Calculated properties

plasma-free ALD of Rh metal on Rh(100) with the Rh(I) precursor CpRh(CO)2 and H₂O, doses: 10 Pa for 2 s then 100 Pa for 10 s, with 5 s purges
functional: a mean-field microkinetic model on optB88-vdW//rev-vdW-DF2 (worse than guessing on published processes)
remark: this model missed its lab check; the precursor already loosens a ligand as it lands; the model has no sink for the precursor's carbon, so any that stays limits growth; no sign that the precursor is stable; saturation is unsure, as dense layers rebuild the surface
ALD window upper limit (scan range 50–400 °C): 400 °C